Calculations on an O atom (bonded to 1 In and 3 Ga; to 1 In and 2 Ga without the defect; 3.05 Å from the defect) at interstitial H (charge -1; as a hydroxyl; nearest metals In at 2.4 Å, Ga at 2.4 Å, In at 2.6 Å, In at 2.6 Å and In at 3.1 Å) in amorphous In-Ga oxide (In:Ga = 2:1) with LAK on r²SCAN geometries (remark: such values missed their lab check; a learned potential made the glass; metals trap two of the electrons, and in HSE06 such forms are almost never as stable as charge +1; includes a lasting rearrangement of the glass) yield a NQCC C_Q for ¹⁷O of 3.91 MHz.
With DFT (r2SCAN), we obtain for an O atom (bonded to 1 In and 3 Zn; 2.53 Å from the defect) at an O vacancy (charge +2; the missing O was bonded to 1 In and 3 Zn; nearest metals Zn at 1.7 Å, Zn at 1.9 Å, Zn at 2.5 Å, In at 2.7 Å and Zn at 3.3 Å) in amorphous In-Zn oxide (In:Zn = 1:5) (remark: such values missed their lab check; a learned potential made the glass; includes a lasting rearrangement of the glass) a NQCC C_Q for ¹⁷O of 3.28 MHz and an EFG asymmetry parameter η of 0.53.